We ran r2SCAN on willemite-II Si$_{3}$N$_{4}$ in I$\bar{4}$3d, #220 and found that its calculated band gap is 4.7 eV. In the lab, Si3N4 (amorphous) shows a band gap of 5.0 eV (approximate value).

When SiPCl in P3m1, #156 is calculated with r²SCAN with the gap of HSE06, with independent particles, the film's extinction coefficient k at 193 nm is 1.71 and the film's refractive index n at 193 nm is 2.24.